Simulation summary

a-SiO<sub>2</sub> surface covered with fluorine at 4.1 atoms/nm², butanethiol adsorbed, 1.45 nm² cell, gas at 10 Pa; transition-state theory on ωB97M-V//r2SCAN+rVV10 (remark: not checked against measurements; one patch of a glass that a learned potential made; the slab has a lower form); log10 of the equilibrium fractional coverage by the intact molecule, ignoring reactions (250 °C): -6.8